crystal & space group & system & method & lowest optical phonon at Γ (negative if imaginary) by a learned potential [cm⁻¹] & highest phonon at Γ without the LO shift by a learned potential [cm⁻¹] & lowest phonon among the waves that double the cell (negative if imaginary) by a learned potential [cm⁻¹] & most imaginary phonon (negative, or 0 if there is none) by a learned potential [cm⁻¹] & top of the phonon spectrum by a learned potential [cm⁻¹] & mean phonon frequency by a learned potential [cm⁻¹] \\
\hline
Sc$_5$Si$_3$ & P6$_3$/mcm & element: Sc & a learned potential, harmonic, on a structure that the potential relaxed and DFT didn't & 53 & 366 & 67 & 0 & 366 & 227 \\